Calculated properties

We ran rev-vdW-DF2 on AuPt4 (I4/m, No. 87) and found that its N(E) within ~0.2 eV of EF is 1.447 states/eV per atom.